monoclinic V5Zn [C2/m, no. 12] by DFT (r2SCAN) -> wavelength (dip in reflectance) 500 nm, reflectance (dip in reflectance) 53 %
orthorhombic La3FeO7 [Cmcm, no. 63] by r2SCAN+U -> shear modulus 53.1 GPa, Young's modulus 138 GPa, Poisson ratio 0.30, density 6.28 g/cm³, hydrostatic bulk modulus 110 GPa, universal anisotropy index 0.27
tetragonal Zr3Ag5 [P4/mmm, no. 123] by DFT (r2SCAN) -> absorption of a small sphere in water (400 to 700 nm) 17 μm²/μm³, absorption of a small sphere in water (700 to 1350 nm) 3.8 μm²/μm³
tetragonal Rb2BaAcF8 [I-4m2, no. 119] by DFT (r2SCAN) -> mean Bader basin volume (Rb) 25.2 Å³, mean Bader basin volume (Ba) 24.4 Å³, mean Bader basin volume (Ac) 21.6 Å³, mean Bader basin volume (F) 17.0 Å³
hexagonal Th6PdSb2 [P-62m, no. 189] by r2SCAN+rVV10 -> states at the Fermi level per eV per atom of its element (Th 6d) 0.87, states at the Fermi level per eV per atom of its element (Th 5f) 0.30, states at the Fermi level per eV per atom of its element (Pd 4d) 0.15, states at the Fermi level per eV per atom of its element (Sb 5s) 0.020, states at the Fermi level per eV per atom of its element (Sb 5p) 0.16
trigonal Fe2Ni [P-3m1, no. 164] by DFT (r2SCAN) -> colour CIELAB (L*) 81, colour CIELAB (a*) 1, colour CIELAB (b*) 1, colour CIELAB (C*) 2
Li2PaRuO6 [R-3] by DFT (r2SCAN) -> nearest neighbours (Ru–O) 1.95 Å, nearest neighbours (Li–O) 1.96 Å, nearest neighbours (Pa–O) 2.18 Å
LaBSe3 [P21/c] by DFT (r2SCAN) -> hole mass (along a) 0.34 m_e, hole mass (along b) 1.1 m_e, hole mass (normal to the ab plane) 1.4 m_e
rhombohedral ordered LaSb0.5P0.5 [R-3m, no. 166] by r2SCAN+rVV10 -> resistivity times mean free path along worst axis 203 ×10⁻¹⁶ Ω m²
tetragonal AgMn2GeTe4 [I-42m, no. 121] by r2SCAN+rVV10 -> field gradient Vzz (Ge) -0.59 ×10²¹ V/m², field gradient's asymmetry (Ge) 0.00, quadrupole coupling size (Ge) 2.78 MHz, highest NQR line (Ge) 0.463 MHz, field gradient Vzz (Te) 32.6 ×10²¹ V/m², field gradient's asymmetry (Te) 0.02
cubic NiRuZnAl [F-43m, no. 216] by DFT (r2SCAN) -> interband ε2 (3 eV) 11, interband ε2 (5 eV) 4.3
orthorhombic Sr2Cu2ZnAl [Ibam, no. 72] by DFT (r2SCAN) -> states at the Fermi level 0.69 per eV per atom
In2O3 [Pnma] by DFT (r2SCAN) -> mean Bader charge (In) 1.93 e, mean Bader charge (O) -1.29 e
monoclinic CsPTeSe3 [C2/m, no. 12] by r2SCAN+rVV10 -> energy above hull 10 meV/atom, cohesive energy 3.04 eV/atom, density 4.59 g/cm³, formation energy with spin-orbit coupling -0.553 eV/atom
Ca5As3H [P63/mcm] by r2SCAN shifted to the HSE06 gap -> refractive index at 589 nm (across c) 3.47, refractive index at 589 nm (along c) 3.29
monoclinic Cu5Au6Sb [P2/m, no. 10] by DFT (r2SCAN) -> volume 16 Å³ per atom